Simulation summary

With rVV10, we obtain for SnGe3S4 (Pm) (+1.2% biaxial strain in the (001) plane) a V/N of 23.5 Å³/atom.
With MS-PBEl, we obtain for Ta3NbRe2 (P4/mmm) a V/N of 16.5 Å³/atom.
Calculations on BaSrZnGe (R3m) with DFT-PBEsol yield a V/N of 34.1 Å³/atom.
Calculations on In4AlP3N2 (Cm) with PET-MAD-S 1.6 (machine-learned potential) yield a V/N of 20.0 Å³/atom.
With DFT-r2SCAN, we obtain for Pb$_3$Se$_2$Te (P2$_1$/m) a V/N of 31.2 Å³/atom.
With DFT-r2SCAN, we obtain for Cs$_4$K$_3$RbTe$_4$ (P-43m) a V/N of 54.3 Å³/atom.
With r2SCAN-L, we obtain for SrMg$_2$Sn$_2$ (I4/mmm) (-1.2% axial strain in the [110] direction) a V/N of 27.8 Å³/atom.
With DFT-r2SCAN, we obtain for Li$_5$VO$_5$ (C2/m) a V/N of 8.7 Å³/atom.